Computed values

monoclinic B2O3 in #9 was studied in derived from r²SCAN and from diffusion Monte Carlo on cohesion (with LDA's fixed nodes), where its cohesive energy per unit volume from diffusion Monte Carlo equals 0.905 eV/Å³.
tetragonal barium manganese copper germanide (BaMnCu2Ge) in #129 was studied in DFT-r2SCAN, where its average volume per atom equals 20.3 Å^3/atom.
Within r²SCAN+rVV10, LaRuF7 in P21/c is found to have a ρ_calc of 5.20 g/cm3, an energy relative to competing phases of 16 meV per atom and a cohesion energy of 4.99 eV atom⁻¹.
RbFeO2 in Pna21 was studied in derived from the RPA on the spins' coupling (on r²SCAN+U's orbitals), where its ΔE_RPA = E(FM) − E(lowest antiparallel order) equals 332 meV per magnetic atom.
Within DFT-r2SCAN, monoclinic aluminum iridium oxide (Al2IrO5) in #12 is found to have a net spin moment of 0.00 μB per atom.
NH4CdCl3-type SrHfSe3 was studied in r²SCAN+rVV10, where its modulus of rigidity equals 31 GPa and its tensile modulus equals 79 GPa.
Within HSE06+D3, CoHfS3 in P21/m is found to have a theoretical electronic band gap of 1.42 eV.
Within r²SCAN+rVV10, Ru2SiO7 in P21 is found to have a theoretical smallest direct gap of 0.32 eV.
TaFe2As3 in P-6m2 was studied in r²SCAN+rVV10, where its net spin moment equals 0.00 μB per atom.
trigonal intermetallic CoPd2Be3 in #164 (double counting: fixed, bands: pbesol, kelvin: 600) was studied in PBEsol+DMFT at 600 K with a fixed double counting, paramagnetic, where its DMFT-calculated electronic gap of the paramagnet equals 0.0 eV, its DMFT mass enhancement 1/Z equals 1.35, its linear specific-heat coefficient γ (DMFT, per f.u.) equals 4.5 mJ/(mol K²), its maximum persistent local moment μ_loc (one Cartesian component, paramagnetic DMFT) equals 0.14 μB and its max. local √⟨m_z²⟩ (DMFT) equals 1.26 μB.
monoclinic MgZnScAlS5 in #11 was studied in optB86b-vdW, where its average volume per atom equals 20.4 Å^3/atom.
tetragonal YMgFeCoGe2 in #115 (double counting: fixed, bands: r2scan, kelvin: 600) was studied in r²SCAN+DMFT at 600 K with a fixed double counting, where its minimum of the magnetic-ion character at the VBM and at the CBM (DMFT, 0 if gapless or if the gap is set by a wide band) equals 0.00 %.